PBEsol on r2SCAN+rVV10 geometries gives a vacuum-separated Hf₀.₅Zr₀.₅O₂ (-111) slab containing 6 cation layers and constructed from the monoclinic structure (space group P21/c) (Hf/Zr alternate-plane ordering, clean, 2 Sc-for-Hf substitution and 1 V_O per 44 Å² surface unit cell, dopants in the subsurface cation plane (second from the surface)) (remark: the same calculation in r2SCAN+rVV10 missed its lab check; includes a move of the O vacancy to the surface) a segregation energy relative to the film midplane, with E_seg < 0 meaning segregation is favourable of -0.291 eV per Sc.
r2SCAN on r2SCAN+rVV10 geometries predicts that an isolated slab with 6 metal-atom layers built from bulk P42/nmc ZrO₂ in the (101) orientation (indices referred to a 3.6 × 3.6 × 5.2 Å cell, clean surfaces, 2 Sc substituting for Zr and 1 O vacancy per 45 Å² surface cell, dopants in the top cation layer) (remark: the same calculation in r2SCAN+rVV10 missed its lab check; the doped film is only metastable with the dopants in the middle; includes a rearrangement of a face with the dopants in the middle) has a segregation energy relative to the film midplane, with E_seg < 0 meaning segregation is favourable of -0.492 eV per Sc.